Calculated properties

At the optB88-vdW//rev-vdW-DF2 level, the decomposition of adsorbed Co(CH2CHCH2)(CO)3 to adsorbed Co(CO)3 and CH2CHCH2 over Co/Si-terminated CoSi(100) with 14.1 preadsorbed silicon atoms per square nanometer (cell cross-section 1.56 nm^2) (remark: the same calculation in rev-vdW-DF2 missed its lab check on clean surfaces' barriers; the barrier may be far too high, as the path may not begin at the reactant's lowest pose; the surface itself rearranges; DFT didn't follow the whole path; it binds differently on the clean surface) shows an energy of the transition state less that on the clean surface, both relative to the gas of 0.89 eV.
According to transition-state theory on HSE06-D3(BJ)//r²SCAN+rVV10, the etch step (*N)2(*NH)SiF + HF(g) → (*N)(*NH)SiF2 + *NH (HF breaking the Si-N back bond (to *N), with a neighbouring group of the surface as the proton's relay) on amorphous Si3N4 surface terminated with 4.3 NH2 and 4.3 NH per nm² (reacting Si: initial d(Si-F) = 1.61 Å, d(Si-N) = 1.70, 1.78, 1.82 Å, 1.82 Å bond broken, 1.16 nm² supercell) (remark: r2SCAN+rVV10 missed its lab check on barriers; its edge-sharing tetrahedra may be unusually reactive; one patch of a glass that a learned potential made; one site of one small amorphous model; the surface is metastable, as it has a lower form) has a log10 of the rate of crossing the barrier in s⁻¹ (from the gas at 1 Torr, per free site, 25 °C) of -5.1, a log10 of the rate of crossing the barrier in s⁻¹ (from the gas at 1 Torr, per free site, 250 °C) of -2.1, a log10 of the rate of crossing the barrier in s⁻¹ (from the gas at 1 Torr, per free site, 600 °C) of -0.6, a log10 of the rate constant of crossing the barrier in s⁻¹ (from an intermediate, 25 °C) of -2.9, a log10 of the rate constant of crossing the barrier in s⁻¹ (from an intermediate, 250 °C) of 4.0 and a log10 of the rate constant of crossing the barrier in s⁻¹ (from an intermediate, 600 °C) of 7.8.
At the r²SCAN+rVV10//rev-vdW-DF2 level, H/TaSi2(10-12) (adatom, Si-terminated surface, preadsorbed N(CH3)2 at 3.9 nm⁻²) (cell cross-section 1.53 nm^2) (remark: the same calculation in rev-vdW-DF2 missed its lab check on clean surfaces; the surface itself rearranges) shows a formation energy (against H2(g)) of -0.42 eV and a change in adsorption energy from the clean surface (positive if weaker) of 0.04 eV.
According to HSE06, the titanium–boron complex (Ti_Mg–B_Mg) in MgO (magnesium oxide) (charge -1, spin 1, about Cs symmetry, nucleus: O with 5 Mg at 1.96 to 2.06 Å, 4.79 Å from the atom with the most spin) has a principal ¹⁷O hyperfine value (smallest in size) of -21.4 MHz, a principal ¹⁷O hyperfine value (middle in size) of -21.5 MHz, a principal ¹⁷O hyperfine value (largest in size) of -31.8 MHz and a core-polarization part of the isotropic ¹⁷O hyperfine coupling of 2.41 MHz.